Calculations on the loss of one Cl atom from adsorbed SiCl3CH3 to the Ni/Si-terminated NiSi(111) surface, leaving SiCl2CH3* and Cl* with harmonic transition-state theory on optB88-vdW//rev-vdW-DF2 (remark: the same calculation in rev-vdW-DF2 missed its lab check on barriers) yield a log10 of the forward rate constant in s⁻¹ (200 °C) of 5.5, a log10 of the forward rate constant in s⁻¹ (300 °C) of 6.7, a log10 of the forward rate constant in s⁻¹ (400 °C) of 7.5, a log10 of the backward rate constant in s⁻¹ (300 °C, per site at unit coverages) of -5.0 and a log10 of the reaction probability per collision from the gas (300 °C) of -4.9.